Task: estimate the AM05 result for diamond-cubic Ge (Fd-3m) (remark: doubtful).
Answer: density of states within about 0.2 eV of the Fermi energy 0.015 states/eV per atom

Task: estimate the PW91 result for AlB3N4 (P-43m).
Answer: calculated energy gap 3.6 eV

Q: What does SCAN give for Vac_Sn^{0} in SnGe7Si2 (Cm) (periodic cell with 40 atoms)?
A: The density of states within about 0.4 eV of the Fermi energy is 0.160 states/eV per atom.

Q: What does r²SCAN give for the (11-20) surface of TiTaC2 (R-3m) (9.3 Å film)?
A: The vacuum work function is 3.9 eV.

Q: What does PBE give for a (0001) film of Fe (≈10 Å thick, Fe → Co substitution at the outermost Fe sites) (remark: doubtful)?
A: The density of states within about 0.2 eV of the Fermi energy is 1.052 states/eV per atom, the spin polarization around the Fermi energy is -0.51 % and the maximum spin magnetic moment on a single atom is 1.535 Bohr magnetons.

Q: What does PET-OMAD-S (machine-learned potential) give for a HfTiSi2(010) slab (P21/m) (7.4-Å-thick slab)?
A: The surface energy per unit area is 2.1 J m⁻².

Q: What does r²SCAN give for a sheet of As2Se2S?
A: The EA is 3.7 eV.

Task: estimate the PBEsol result for a Fe2PtNi3(110) slab (P4/mmm) (5.4-Å-thick slab).
Answer: mean NN distance 2.436 Å, film thickness (nucleus to nucleus) 3.821 Å and shortest nearest-neighbor distance 2.391 Å

Q: What does PBEsol give for a rocksalt ScS(110) slab (Fm-3m) (14.6-Å-thick slab)?
A: The mean NN distance is 2.538 Å, the film thickness (nucleus to nucleus) is 12.97 Å and the shortest nearest-neighbor distance is 2.433 Å.

Q: What does PBE give for Nb4C2PS (P-6m2)?
A: The formation energy from the elements is -0.9 eV atom⁻¹.

Task: estimate the PBE result for VWN2 (Imm2) (remark: without LO-TO splitting).
Answer: highest phonon wavenumber at q = 0 (without LO–TO splitting) 630 cm⁻¹

Q: What does PBE give for a MgSiO3 ilmenite(0001) slab (9.1-Å-thick slab)?
A: The surface energy per unit area is 1.0 J m⁻².

Task: estimate the r²SCAN result for SnGeSi3 (R3m).
Answer: a-axis length 4.039 Å and c-axis lattice parameter 49.63 Å

Task: estimate the r²SCAN result for Ga6PN5 (P31m).
Answer: empirical-model Hv 14.77 GPa, longitudinal wave velocity of the polycrystalline aggregate 7.232 km/s, vt (polycrystal) 4.143 km/s and Debye characteristic temperature from elastic data 588.7 K

Task: estimate the PBE result for Zn_Bi (site 2 of 2) in MgBi2TiS6 (R3) (substitution level 1/6) (remark: doubtful: it includes the strain energy of another functional's geometry).
Answer: energy of substitution 0.7 eV

Task: estimate the PBE result for Al5GaP6 (P31m).
Answer: highest zone-center phonon frequency of the computed cell 426.8 cm⁻¹ and excess enthalpy over a mechanical mixture of P63mc GaP and P63mc AlP 1.567 meV/atom

Q: What does r²SCAN give for Vac_Cr^{0} in C40 CrSi2 (periodic cell with 27 atoms)?
A: The calculated energy separation between the highest filled and lowest empty states is 0.039 eV.

Task: estimate the PBE result for a (010) film of PdNiGeSi (about 12 Å thick (on the ordered crystal's own axes)).
Answer: a-axis length 3.367 Å, lattice parameter b 6.027 Å, mean NN distance 2.383 Å and separation of the outermost nuclei along the surface normal 10.61 Å

Task: estimate the r²SCAN result for NiIr (P4/mmm) (remark: doubtful: it includes the strain energy of another functional's geometry).
Answer: ΔH_mix from the Fm-3m end members Ir and Ni 57.87 meV/atom

Task: estimate the PBEsol result for In_i^{0} in InN (periodic cell with 36 atoms).
Answer: greatest distance moved by any host atom 1.011 Å

Q: What does PBEsol give for C_i^{0} in MgAg (R-3m) (periodic cell with 32 atoms)?
A: The greatest distance moved by any host atom is 0.151 Å.

Q: What does RPBE give for Vac_S^{0} in a sheet of MoS2 (with -2.4% equibiaxial in-plane strain applied to a 36-atom cell)?
A: The ionization potential (IP) is 5.7 eV.

Task: estimate the r²SCAN result for TaTi2NbO8 (Pmmm).
Answer: mean Ti–neighbor distance (6 nearest neighbors) 2.002 Å

Q: What does PBEsol give for Al_Sn in δ-AuSn (substitution level 1/16)?
A: The a-axis length is 4.306 Å, the c-axis lattice parameter is 5.526 Å, the average distance from the dopant site to its 6 nearest neighbors is 2.699 Å and the volumetric strain based on volume per atom is -1.527 %.

Task: estimate the PBEsol result for Vac_Ge^{0} (site 4 of 5) in Ge7Si (Cmm2) (periodic cell with 32 atoms).
Answer: calculated energy separation between the highest filled and lowest empty states 0.000 eV

Q: What does PBEsol give for a BaAg2Ga(11-20) slab (R-3m) (4.6-Å-thick slab)?
A: The calculated energy gap is 0.0 eV.

Task: estimate the LDA (VWN) result for Ga_Pt (next to 3 S and 3 Te) in Pt2S2SeTe (P3m1) (25% Ga substitution) (remark: doubtful: the average over energy may be far from the value at the Fermi level itself, and can even change the other way).
Answer: density of states within about 0.4 eV of the Fermi energy 0.271 states/eV per atom

Q: What does PBEsol give for Vac_Hf^{0} in HfN (P63/mmc) (Hf-rich chemical potentials, 36 atoms per supercell, biaxial ε∥ = +1% in (0001))?
A: The defect formation energy is 4.1 eV.

Q: What does PBE give for HfWZr4Ti2N8 (I4/mmm)?
A: The crystal density is 8.617 g/cm3, the mean NN distance is 2.237 Å, the a-axis length is 6.340 Å, the c-axis lattice parameter is 8.965 Å, the mean Hf–neighbor distance (6 nearest neighbors) is 2.233 Å and the mean W–neighbor distance (6 nearest neighbors) is 2.250 Å.

Q: What does r2SCAN+D3(BJ)-ATM give for Zr_Hf (site 4 of 5) in Hf5NbCN5 (P3m1) (substitution level 1/15)?
A: The density of states within about 0.4 eV of the Fermi energy is 0.288 states/eV per atom.

Q: What does PBE give for the (100) surface of LiAuO (I4/mmm) (13.8 Å film)?
A: The vacuum work function is 5.9 eV.

Q: What does PBEsol give for a L12 LuGa3(111) slab (9.6-Å-thick slab) (remark: doubtful)?
A: The density of states within about 0.2 eV of the Fermi energy is 0.528 states/eV per atom.